DFT results

HSE06 + SOC run on Ba2Nb2O7 (barium niobium oxide) (C2/m), n-type conduction finished: Seebeck coefficient at 900 K (doping 1e+18 per cm³) = -702 μV/K, Seebeck coefficient at 900 K (doping 1e+19 per cm³) = -504 μV/K, Seebeck coefficient at 900 K (doping 1e+20 per cm³) = -312 μV/K, Seebeck coefficient at 900 K (doping 1e+21 per cm³) = -148 μV/K
HSE06 + SOC run on LiB13C2 (Imma), holes finished: Seebeck coefficient at 900 K (doping 1e+18 per cm³) = 718 μV/K, Seebeck coefficient at 900 K (doping 1e+19 per cm³) = 521 μV/K, Seebeck coefficient at 900 K (doping 1e+20 per cm³) = 329 μV/K, Seebeck coefficient at 900 K (doping 1e+21 per cm³) = 175 μV/K
HSE06 + SOC run on SrAg6F8 (strontium silver fluoride) (R-3), n-type conduction finished: Seebeck coefficient at 900 K (doping 1e+18 per cm³) = -578 μV/K, Seebeck coefficient at 900 K (doping 1e+19 per cm³) = -381 μV/K, Seebeck coefficient at 900 K (doping 1e+20 per cm³) = -193 μV/K, Seebeck coefficient at 900 K (doping 1e+21 per cm³) = -59 μV/K
HSE06 + SOC run on Ti3O3N2 (Cmcm), holes finished: Seebeck coefficient at 900 K (doping 1e+18 per cm³) = 639 μV/K, Seebeck coefficient at 900 K (doping 1e+19 per cm³) = 442 μV/K, Seebeck coefficient at 900 K (doping 1e+20 per cm³) = 252 μV/K, Seebeck coefficient at 900 K (doping 1e+21 per cm³) = 116 μV/K
HSE06 + SOC run on high-temperature clinoenstatite (magnesium metasilicate) (C2/c), holes finished: Seebeck coefficient at 900 K (doping 1e+18 per cm³) = 778 μV/K, Seebeck coefficient at 900 K (doping 1e+19 per cm³) = 579 μV/K, Seebeck coefficient at 900 K (doping 1e+20 per cm³) = 381 μV/K, Seebeck coefficient at 900 K (doping 1e+21 per cm³) = 182 μV/K
HSE06 + SOC run on calcium molybdate (CaMoO4) (C2/m), n-type conduction finished: Seebeck coefficient at 900 K (doping 1e+18 per cm³) = -740 μV/K, Seebeck coefficient at 900 K (doping 1e+19 per cm³) = -542 μV/K, Seebeck coefficient at 900 K (doping 1e+20 per cm³) = -344 μV/K, Seebeck coefficient at 900 K (doping 1e+21 per cm³) = -156 μV/K
r2SCAN + SOC run on Li-La-Bi compound Li3LaBi2 (P-3m1), n-type conduction (remark: The undoped crystal's own electrons and holes change the coefficient by 10 μV/K or more up to 10¹⁹ per cm³ at 300 K, up to 10²⁰ at 600 K and up to 10²⁰ at 900 K, and the second set's often at heavier doping and lower temperature too. Those values hang on the overlap, and on giving electrons and holes the same relaxation time. r2SCAN can close a real gap. HSE06 gives these bands no gap) finished: Seebeck coefficient at 900 K (doping 1e+18 per cm³) = -7 μV/K, Seebeck coefficient at 900 K (doping 1e+19 per cm³) = -17 μV/K, Seebeck coefficient at 900 K (doping 1e+20 per cm³) = -95 μV/K, Seebeck coefficient at 900 K (doping 1e+21 per cm³) = -116 μV/K
r2SCAN + SOC run on Cu2CdIn2Se5 (copper cadmium indium selenide) (Cm), holes (remark: The undoped crystal's own electrons and holes change the coefficient by 10 μV/K or more up to 10¹⁹ per cm³ at 300 K, up to 10²⁰ at 600 K and up to 10²⁰ at 900 K, and the second set's often at heavier doping and lower temperature too. Those values, of which some even have their sign reversed, hang on the gap, and on giving electrons and holes the same relaxation time. r2SCAN can close a real gap. HSE06 gives these bands a gap of 0.58 eV) finished: Seebeck coefficient at 900 K (doping 1e+18 per cm³) = -54 μV/K, Seebeck coefficient at 900 K (doping 1e+19 per cm³) = -32 μV/K, Seebeck coefficient at 900 K (doping 1e+20 per cm³) = 132 μV/K, Seebeck coefficient at 900 K (doping 1e+21 per cm³) = 116 μV/K
r2SCAN + SOC run on Ta2Pt3S8 (Pbam), electrons (remark: The undoped crystal's own electrons and holes change the coefficient by 10 μV/K or more up to 10¹⁹ per cm³ at 900 K, and the second set's often at heavier doping and lower temperature too. Those values hang on the gap, and on giving electrons and holes the same relaxation time. r2SCAN usually makes a gap too narrow. HSE06 gives these bands a gap of 1.15 eV) finished: Seebeck coefficient at 900 K (doping 1e+18 per cm³) = -406 μV/K, Seebeck coefficient at 900 K (doping 1e+19 per cm³) = -452 μV/K, Seebeck coefficient at 900 K (doping 1e+20 per cm³) = -268 μV/K, Seebeck coefficient at 900 K (doping 1e+21 per cm³) = -83 μV/K
r2SCAN + SOC run on Zn8TeSe7 (F-43m), holes finished: Seebeck coefficient at 900 K (doping 1e+18 per cm³) = 649 μV/K, Seebeck coefficient at 900 K (doping 1e+19 per cm³) = 451 μV/K, Seebeck coefficient at 900 K (doping 1e+20 per cm³) = 259 μV/K, Seebeck coefficient at 900 K (doping 1e+21 per cm³) = 102 μV/K
HSE06 + SOC run on calcium metagermanate perovskite (Pnma), holes finished: Seebeck coefficient at 900 K (doping 1e+18 per cm³) = 833 μV/K, Seebeck coefficient at 900 K (doping 1e+19 per cm³) = 634 μV/K, Seebeck coefficient at 900 K (doping 1e+20 per cm³) = 437 μV/K, Seebeck coefficient at 900 K (doping 1e+21 per cm³) = 244 μV/K
HSE06 + SOC run on Ag2GaAlSe4 (I-4), electrons finished: Seebeck coefficient at 900 K (doping 1e+18 per cm³) = -397 μV/K, Seebeck coefficient at 900 K (doping 1e+19 per cm³) = -209 μV/K, Seebeck coefficient at 900 K (doping 1e+20 per cm³) = -73 μV/K
r2SCAN + SOC run on AlSiP (P3m1), holes finished: Seebeck coefficient at 900 K (doping 1e+18 per cm³) = 669 μV/K, Seebeck coefficient at 900 K (doping 1e+19 per cm³) = 478 μV/K, Seebeck coefficient at 900 K (doping 1e+20 per cm³) = 283 μV/K, Seebeck coefficient at 900 K (doping 1e+21 per cm³) = 116 μV/K
r2SCAN + SOC run on BaGeB2S6 (P1), n-type conduction finished: Seebeck coefficient at 900 K (doping 1e+18 per cm³) = -749 μV/K, Seebeck coefficient at 900 K (doping 1e+19 per cm³) = -551 μV/K, Seebeck coefficient at 900 K (doping 1e+20 per cm³) = -353 μV/K, Seebeck coefficient at 900 K (doping 1e+21 per cm³) = -158 μV/K
HSE06 + SOC run on NbS2Br2 (P-1), holes finished: Seebeck coefficient at 900 K (doping 1e+18 per cm³) = 753 μV/K, Seebeck coefficient at 900 K (doping 1e+19 per cm³) = 554 μV/K, Seebeck coefficient at 900 K (doping 1e+20 per cm³) = 356 μV/K, Seebeck coefficient at 900 K (doping 1e+21 per cm³) = 152 μV/K
r2SCAN + SOC run on Ca2SiS4 (Pnma), holes finished: Seebeck coefficient at 900 K (doping 1e+18 per cm³) = 737 μV/K, Seebeck coefficient at 900 K (doping 1e+19 per cm³) = 539 μV/K, Seebeck coefficient at 900 K (doping 1e+20 per cm³) = 342 μV/K, Seebeck coefficient at 900 K (doping 1e+21 per cm³) = 157 μV/K